Computed values

BaPd2P4 (space group I4/mmm) by PBEsol => volume per atom 19.4 Å^3/atom
L12 VNi3 by PBEsol => net spin moment 0.26 μB per atom
cubic Ir7In (space group No. 225) by PBEsol+SOC => electronic DOS in a window of about ±0.2 eV centered on the Fermi energy 0.824 states/eV per atom
tetragonal Cu2GaAlSe4 (space group No. 82) by TASK => calculated smallest valence-to-conduction band gap at the same k-point 1.563 eV
monoclinic Cd3Zn2SeSTe3 (space group No. 8) by PET-MAD-S 1.6 (machine-learned potential) => K_0 46 GPa
MnPd2PtO6 (space group Cmmm), +0.75% biaxial strain in the (001) plane by LDA+U => electronic DOS in a window of about ±0.2 eV centered on the Fermi energy 0.414 states/eV per atom, spin polarisation of the electronic states near the Fermi level -14.22 %, maximum spin magnetic moment on a single atom 4.431 μ_B
cubic Ti6PdPt (space group No. 200) by r2SCAN => volume per atom 15.9 Å^3/atom
rhombohedral Mg3ZnO4 (space group No. 166), uniaxial strain ε = -1.5% along [0001] by rigid-ion Morse (force field) => volume per atom 9.3 Å^3/atom